Simulation summary

compound, case, functional, remark, "Σq_Bader (gas-derived atoms, TS) [e]", net charge of the gas-derived atoms from Bader analysis of the adsorbed product state [e]
α-cristobalite SiO2(101) with 4.9 single silanols per nm², "etch step (*O)3SiF + PF3(g) → (*O)2SiF2 + *OPF2 (PF3 breaking the Si-O back bond), 1.63 nm² cell", r2SCAN+rVV10, charges from the smooth valence density, -0.11, -0.09
bare (0001) surface of β-Si₃N₄, "etch step *NH + HBr(g) → Br (on 1 Si) + *NH-H (HBr splitting its H-Br bond; once the site has reacted with 1 HBr), cell area 1.50 nm²", r2SCAN+rVV10, "the surface is metastable, as it has a lower form; charges from the smooth valence density", 0.03, -0.19